Computed values

According to optB88-vdW//r²SCAN+rVV10, the reaction [C6H6N]* + MoCl5 → Cl* + [C6H6N]MoCl4* at a full inhibitor layer of aniline (bound by aniline → C6H6N* + ½ H2; 3.9 per nm²) on Cu(100) (clean surface) (lateral cell area: 1.01 nm²) (remark: not checked against measurements; the top may be a constrained point on the way into the layer) has an apparent activation energy relative to the separated reactants of 0.84 eV.
At the rev-vdW-DF2//r²SCAN+rVV10 level, the reaction MoO2(acac)2 → C10H13MoO6* + H* (by C-H scission; MoO2(acac)2 = bis(acetylacetonato)dioxomolybdenum) on Ru(0001) (clean surface) (lateral cell area: 1.57 nm²) (remark: r2SCAN+rVV10 missed its lab check on barriers; a structure isn't fully relaxed) shows an apparent activation energy relative to the separated reactants of -3.07 eV.
At the r²SCAN+rVV10 level, the reaction [C6H5N]H* + HfCl4 → [C6H5N]HfCl3* + HCl at a full inhibitor layer of aniline (bound by aniline → C6H6N* + H*; 1.7 per nm²), less one molecule per cell, on unpassivated a-HfO2 slab without adsorbates (lateral cell area: 1.19 nm²) (remark: not checked against measurements; from a constrained structure, not a true saddle; one patch of a glass that a learned potential made; the reference layer relaxed to a lower form; the true top may be higher) shows an apparent activation energy relative to the separated reactants of -1.22 eV and an E_TS − E_IS, with the adsorbed state as initial state (IS) of 1.87 eV.
At the rev-vdW-DF2//r²SCAN+rVV10 level, the reaction Mo(CO)6 → Mo(CO)5* + CO* at a full inhibitor layer of acetic acid (bound by AcOH → C2H3O2* + ½ H2; 5.6 per nm²) on bare TiN(100) (1.78 nm² cell) (remark: not checked against measurements) shows an apparent activation energy relative to the separated reactants of 1.32 eV, an E_TS − E_IS, with the adsorbed state as initial state (IS) of 1.69 eV, an E_TS(inhibited) − E_TS(uninhibited), each at its best site of 1.89 eV and an energy change of reaction from isolated reactants to adsorbed products of 1.07 eV.
According to optB88-vdW//r²SCAN+rVV10, the reaction [C3H4F3S]* + MoCl5 → Cl* + [C3H4F3S]MoCl4 at a full inhibitor layer of CF3C2H4SH (bound by CF3C2H4SH → C3H4SF3* + ½ H2; 6.1 per nm²) on W(110) (clean surface) (lateral cell area: 1.48 nm²) (remark: not checked against measurements; the top may be a constrained point on the way into the layer) has an apparent activation energy relative to the separated reactants of 5.80 eV.